First-principles data

With LAK + Boltzmann transport with a constant relaxation time, we obtain for TiSb2 (I4/mcm) (r2SCAN structure) (remark: the same calculation in r2SCAN missed its lab check on Hall coefficients for a constant mean free path) an ordinary weak-field Hall coefficient at 295 K (negative if electron-like) (field along a) of -60.9 ×10⁻¹⁰ m³/C, an ordinary weak-field Hall coefficient at 295 K (negative if electron-like) (field along c) of 37.3 ×10⁻¹⁰ m³/C and an ordinary weak-field Hall coefficient at 295 K (negative if electron-like) (averaged over directions) of -28.2 ×10⁻¹⁰ m³/C.

Calculations on In₃Pd₅ (Pbam) (r2SCAN cell and atomic positions, with b > a > c) with r²SCAN + spin-orbit coupling + Boltzmann transport with a constant relaxation time (remark: the same calculation in r2SCAN missed its lab check on Hall coefficients for a constant mean free path; the mean Hall coefficient's sign depends on the scattering that is assumed) yield an ordinary weak-field Hall coefficient at 295 K (negative if electron-like) (field along a) of 0.206 ×10⁻¹⁰ m³/C, an ordinary weak-field Hall coefficient at 295 K (negative if electron-like) (field along b) of -0.357 ×10⁻¹⁰ m³/C, an ordinary weak-field Hall coefficient at 295 K (negative if electron-like) (field along c) of 1.21 ×10⁻¹⁰ m³/C and an ordinary weak-field Hall coefficient at 295 K (negative if electron-like) (averaged over directions) of 0.354 ×10⁻¹⁰ m³/C.

With r²SCAN + spin-orbit coupling + Boltzmann transport with a constant mean free path, we obtain for Mo5Ge3C (P63/mcm) (r2SCAN structure) (remark: the same calculation in r2SCAN missed its lab check; so anisotropic that a polycrystal's value can lie far from the mean) an ordinary weak-field Hall coefficient at 295 K (negative if electron-like) (field along a) of 1.20 ×10⁻¹⁰ m³/C, an ordinary weak-field Hall coefficient at 295 K (negative if electron-like) (field along c) of -8.16 ×10⁻¹⁰ m³/C and an ordinary weak-field Hall coefficient at 295 K (negative if electron-like) (averaged over directions) of -1.92 ×10⁻¹⁰ m³/C.

With LAK + Boltzmann transport with a constant mean free path, we obtain for B₂OsY (Pnma) (DFT-r2SCAN optimised structure, b_0 < a_0 < c_0) (remark: the same calculation in r2SCAN missed its lab check; a component's sign depends on the scattering that is assumed) an ordinary weak-field Hall coefficient at 295 K (negative if electron-like) (field along a) of -12.0 ×10⁻¹⁰ m³/C, an ordinary weak-field Hall coefficient at 295 K (negative if electron-like) (field along b) of 8.73 ×10⁻¹⁰ m³/C, an ordinary weak-field Hall coefficient at 295 K (negative if electron-like) (field along c) of -0.160 ×10⁻¹⁰ m³/C and an ordinary weak-field Hall coefficient at 295 K (negative if electron-like) (averaged over directions) of -1.15 ×10⁻¹⁰ m³/C.

Calculations on AgAuCd₂ (Fm3̄m) (geometry optimized at the r²SCAN level) with HSE06 + Boltzmann transport with a constant relaxation time (remark: the same calculation in r2SCAN missed its lab check on Hall coefficients for a constant mean free path; the lattice has imaginary phonons at 295 K in one or more functionals) yield an ordinary weak-field Hall coefficient at 295 K (negative if electron-like) of 0.386 ×10⁻¹⁰ m³/C.

With PBEsol + Boltzmann transport with a constant relaxation time, we obtain for B₄LuRu (Pbam) (r2SCAN cell and atomic positions, with b > a > c) (remark: the same calculation in r2SCAN missed its lab check on Hall coefficients for a constant mean free path) an ordinary weak-field Hall coefficient at 295 K (negative if electron-like) (field along a) of -4.11 ×10⁻¹⁰ m³/C, an ordinary weak-field Hall coefficient at 295 K (negative if electron-like) (field along b) of -4.53 ×10⁻¹⁰ m³/C, an ordinary weak-field Hall coefficient at 295 K (negative if electron-like) (field along c) of -10.7 ×10⁻¹⁰ m³/C and an ordinary weak-field Hall coefficient at 295 K (negative if electron-like) (averaged over directions) of -6.46 ×10⁻¹⁰ m³/C.

With r²SCAN + spin-orbit coupling + Boltzmann transport with a constant mean free path, we obtain for Li₂MgPb (Fm3̄m) (geometry optimized at the r²SCAN level) (remark: the same calculation in r2SCAN missed its lab check; the mean Hall coefficient's sign depends on the scattering that is assumed) an ordinary weak-field Hall coefficient at 295 K (negative if electron-like) of -0.680 ×10⁻¹⁰ m³/C.

Calculations on LaRuSi₃ (I4mm) (geometry optimized at the r²SCAN level) with r²SCAN + Boltzmann transport with a constant relaxation time (remark: this method missed its lab check on Hall coefficients for a constant mean free path) yield an ordinary weak-field Hall coefficient at 295 K (negative if electron-like) (field along a) of 1.06 ×10⁻¹⁰ m³/C, an ordinary weak-field Hall coefficient at 295 K (negative if electron-like) (field along c) of 1.73 ×10⁻¹⁰ m³/C and an ordinary weak-field Hall coefficient at 295 K (negative if electron-like) (averaged over directions) of 1.29 ×10⁻¹⁰ m³/C.

With LAK + Boltzmann transport with a constant mean free path, we obtain for In₂Li₃ (R3̄m) (geometry optimized at the r²SCAN level) (remark: the same calculation in r2SCAN missed its lab check) an ordinary weak-field Hall coefficient at 295 K (negative if electron-like) (field along a) of 2.63 ×10⁻¹⁰ m³/C, an ordinary weak-field Hall coefficient at 295 K (negative if electron-like) (field along c) of 5.70 ×10⁻¹⁰ m³/C and an ordinary weak-field Hall coefficient at 295 K (negative if electron-like) (averaged over directions) of 3.65 ×10⁻¹⁰ m³/C.

Calculations on La4C2Cl5 (Immm) (r2SCAN structure, axes a < b < c) with PBEsol + Boltzmann transport with a constant relaxation time (remark: the same calculation in r2SCAN missed its lab check on Hall coefficients for a constant mean free path; without dispersion, so weakly bound layers or chains may lie too far apart; a component's sign depends on the scattering that is assumed; may not be converged; so anisotropic that a polycrystal's value can lie far from the mean; numerically unsure, as it hardly conducts in one direction) yield an ordinary weak-field Hall coefficient at 295 K (negative if electron-like) (field along a) of -29.5 ×10⁻¹⁰ m³/C, an ordinary weak-field Hall coefficient at 295 K (negative if electron-like) (field along b) of -21.8 ×10⁻¹⁰ m³/C, an ordinary weak-field Hall coefficient at 295 K (negative if electron-like) (field along c) of -20.4 ×10⁻¹⁰ m³/C and an ordinary weak-field Hall coefficient at 295 K (negative if electron-like) (averaged over directions) of -23.9 ×10⁻¹⁰ m³/C.

With PBEsol + Boltzmann transport with a constant mean free path, we obtain for L21 CuNi₂Sn (geometry optimized at the r²SCAN level) (remark: the same calculation in r2SCAN missed its lab check; the lattice has imaginary phonons at 295 K in one or more functionals) an ordinary weak-field Hall coefficient at 295 K (negative if electron-like) of 0.082 ×10⁻¹⁰ m³/C.

With LAK + Boltzmann transport with a constant mean free path, we obtain for InMgY (P6̄2m) (geometry optimized at the r²SCAN level) (remark: the same calculation in r2SCAN missed its lab check; the mean Hall coefficient's sign depends on the scattering that is assumed; so anisotropic that a polycrystal's value can lie far from the mean) an ordinary weak-field Hall coefficient at 295 K (negative if electron-like) (field along a) of -36.7 ×10⁻¹⁰ m³/C, an ordinary weak-field Hall coefficient at 295 K (negative if electron-like) (field along c) of 34.5 ×10⁻¹⁰ m³/C and an ordinary weak-field Hall coefficient at 295 K (negative if electron-like) (averaged over directions) of -12.9 ×10⁻¹⁰ m³/C.